Computed values

With rev-vdW-DF2, we obtain for the dissociation of adsorbed Mo(NH2)Br4 into adsorbed Mo(NH2)Br3 and Br on Mo/N-terminated β-Mo2N(001) a Mo-Br bond length in the transition state (breaking bond) of 3.04 angstrom, a modulus of the imaginary harmonic frequency of the transition structure on a rigid slab of 33 1/cm, a net Bader charge of the adsorbate at the transition state of -1.25 e and a ZPE correction to E_a,fwd of -0.01 eV.
With rev-vdW-DF2, we obtain for the reaction of adsorbed MoBr2 with adsorbed H to form adsorbed MoBr and adsorbed HBr on the Si-terminated (112) surface of MoSi2 in the tetragonal structure a Mo-Br bond length in the transition state (breaking bond) of 3.69 angstrom, a TS Br···H distance (bond formation) of 1.51 angstrom, a modulus of the imaginary harmonic frequency of the transition structure on a rigid slab of 27 1/cm, a net Bader charge of the adsorbate at the transition state of -0.14 e and a ZPE correction to E_a,fwd of -0.06 eV.